First-principles data

compound & symmetry & case & method & result \\
\hline
FePtPd2Ni2 & No. 5 & - & MACE-MPA-0 (machine-learned potential) & lowest optical-branch frequency at the BZ center (negative for an imaginary mode) 87.56 1/cm \\
wurtzite cadmium telluride & - & (10-10) surface plane, 4.0 Å slab & MACE-MPA-0 (machine-learned potential) & surface energy 0.14 J/m2 \\
HfGeO4 & P21/c & - & SCAN & E_form -2.80 eV/atom \\
Si2CGe & P3m1 & neutral Ge vacancy, 36-atom cell & DFT-PBEsol & mean radial shift ⟨Δr⟩ of the defect's first neighbours (negative if inward) -0.413 Å; largest displacement magnitude among host-lattice atoms 0.535 Å \\